When Al on Zr's site next to a vacancy of O in HfZrO4 (Pc) (polar orthorhombic phase, Hf and Zr in alternate (001) planes, charge +2, spin 1/2, on the O site with 2 Hf and 2 Zr at a mean 2.19 Å, about C1 symmetry, nucleus: Zr with 7 O at 2.04 to 2.29 Å, 3.69 Å from the atom with the most spin) is calculated with r2SCAN on HSE06 geometries, the quadrupole coupling eQVzz/h of ⁹¹Zr is -20.2 MHz and the net spin on the atom (in its Voronoi cell) is -0.001 electrons.
When a complex of F at the O position and an O monovacancy (F_O–V_O) in monoclinic zirconium oxide (P2_1/c) (charge 0, spin 1/2, on the O site with 4 Zr at a mean 2.21 Å and the O site with 3 Zr at a mean 2.09 Å, about C1 symmetry, nucleus: Zr with 6 O at 2.04 to 2.31 Å, 3.33 Å from the atom with the most spin) is calculated with HSE (remark: not checked against measurements), the quadrupole coupling eQVzz/h of ⁹¹Zr is -23.2 MHz and the field-gradient asymmetry η is 0.86.